DFT results

crystal	space group	case	method	remark	result
bare Cu(111) surface	-	reaction RuO4 → RuO3* + O* at a full inhibitor layer of hexafluoroacetylacetone (enol) (bound by Hhfac → C5HO2F6* + ½ H2; 2.7 per nm²), less one molecule per cell,, 1.48 nm² cell, gas at 10 Pa	transition-state theory on rev-vdW-DF2//r²SCAN+rVV10	not checked against measurements; an unconfirmed saddle; the inhibitors move aside, over an unknown barrier; with estimated vibrations	Arrhenius activation energy referenced to the adsorbed state at 250 °C 0.66 eV; log10(k/s⁻¹) from the adsorbed state at 250 °C 6.8; log10(k_−1/s⁻¹) for the reverse step at 250 °C 11.5; log10(r_fwd / s⁻¹) per site at 250 °C, reverse reaction neglected 4.3
amorphous In-Ga-Zn oxide (In:Ga:Zn = 2:1:2)	-	H atom (neighbours Zn at 1.79 Å (which has 3 O), In at 1.96 Å (4 O), In at 2.42 Å (5 O); nearest O at 2.84 and 2.85 Å) at an O vacancy holding two H (charge +1; as two H on metals; the missing O was bonded to 3 In and 1 Zn; nearest metals In at 2.0 Å, Zn at 2.1 Å, In at 2.3 Å, In at 2.5 Å and Zn at 3.6 Å)	DFT (r2SCAN)	a learned potential made the glass; the structure isn't a minimum in HSE06; this form is never the stable one in HSE06	local s spin magnetization inside the PAW sphere 0.022 electrons
gas-phase reaction AlCpI2 → AlCpI + I	-	-	ωB97M-V//PBE0-D3(BJ)	not checked against measurements	molar reaction enthalpy at 298 K 306.2 kJ mol⁻¹
Ru(0001), with a full layer of H in fcc hollows	-	N atom (in C3H2CoNO4; bonded to H, O and Co, and to Ru of the surface) of reacted Co(CO)3(NO) (turned into C3HCoNO4 (with H from the slab, on H and Ru)), coverage 0.99 per nm²	RPBE ΔSCF on r²SCAN+rVV10 geometries	not checked against measurements; other products may be lower	XPS chemical shift of N 1s vs. N bonded to O and Co in the free Co(CO)3(NO) molecule, corrected by adding the adsorbate-free surface's work function -4.07 eV
interstitially dissolved O at the [1-10] symmetric tilt Σ3 (111) grain boundary in CsCl-type RhAl	-	most stable interstitial site, one solute atom per 0.61 nm²	DFT (r2SCAN)	not checked against measurements	segregation energy relative to an interstitial site in bulk RhAl (negative = favourable) -1.27 eV
the gas-phase reaction As(SiH3)Cl2 → AsCl2 + SiH3	-	-	a collision-limit estimate on r²SCAN-D4//PBE0-D3(BJ)	not checked against measurements	upper-bound log10 k(p→∞) at 200 °C, with k in s⁻¹ -6.1; upper-bound log10 k(p→∞) at 300 °C, with k in s⁻¹ -1.9; upper-bound log10 k(p→∞) at 400 °C, with k in s⁻¹ 1.0
ordinary Zn–O bond in the vicinity of the interface of amorphous SiO2 on amorphous InGaZnO4	-	0.6 Å into the amorphous SiO2 from interface 1, total charge 0, reaction: Zn-O + HCl → Zn-Cl + H-O	hybrid DFT (HSE06)	one path at one site in one model; not checked against measurements	ΔE‡ (forward) 2.56 eV; backward barrier 0.34 eV; reaction energy 2.22 eV
Ni at the Σ7 (321)[-111] symmetric tilt grain boundary in bcc W	-	one solute atom per 0.94 nm²	DFT (r2SCAN)	only its sign was checked against measurements	Rice-Wang change in cleavage work per impurity atom (negative when embrittling), impurity at its minimum-energy site on either cleaved surface -0.22 eV; change in work of separation per unit area (solute at its most stable site on either fracture surface) -0.04 J m-2
InGaZnO4	P2/m	Ga on Zn's site, with its cations ordered, in its lowest form at each charge	DD-r²SCAN	not checked against measurements	lowest eigenvalue of the elastic dipole tensor in charge state +1, with the Fermi level at the VBM (positive for lattice expansion) -3.4 eV; median eigenvalue of P_ij for q = +1 and E_F = E_v (positive = lattice expansion) -2.5 eV; P_1 in the +1 charge state for E_F = E_v (elastic dipole principal values ordered P_1 ≥ P_2 ≥ P_3, positive for dilatation of the crystal) 3.5 eV
beta-gallium sesquioxide	C2/m, No. 12	Pd_i migration, path: the lowest for long-range travel along one line, charge +2	DFT (r2SCAN)	a rival form or path lies close; not checked against measurements	lowest principal component of the activation elastic dipole tensor, transition state minus the orientation average of the ground state (positive if the crystal expands) -5.1 eV; intermediate principal component of the activation elastic dipole, saddle point minus orientation-averaged ground state (positive if it expands the crystal) 2.2 eV; ΔP_max, largest principal elastic dipole of the transition state after subtracting the orientation-averaged ground-state dipole (positive for dilatation of the crystal) 10.5 eV
interstitial H near the Si0.5Ge0.5/Si(001) interface, with the Si0.5Ge0.5 pseudomorphic	-	0.0 Å into the Si from interface 1, bonded to 1 Ge + 1 Si at charge +1, bonded to 1 Si at charge -1, Fermi level at the VBM of Si0.5Ge0.5, against H2 molecules	DFT (r2SCAN)	one site in one model; not checked against measurements	defect formation energy in charge state +1 1.53 eV; defect formation energy in charge state 0 1.72 eV; defect formation energy in charge state -1 1.58 eV
the gas-phase reaction ZrI(NMe2)3 → ZrI(NMe2)2 + NMe2	-	-	ωB97M(2)//PBE0-D3(BJ)	not checked against measurements	bond dissociation energy at 298 K (as an enthalpy) 389.9 kJ mol⁻¹